DFT results

bare W(110) surface, surface W atom (bonded to 10 W, and to Ta of the adsorbate; 0.1 Å below the adsorbate-free surface's top heavy atom) beside intact adsorbed TaCl5, surface coverage 0.88 nm⁻² by r²SCAN+rVV10 (remark: partly dissociated, with a bond stretched by over 18%; at best metastable, as a reacted form is lower) -> minimum W–W bond length 2.64 angstrom, d_max(W–W) 3.19 angstrom, W–Ta bond length to the adsorbate 2.58 angstrom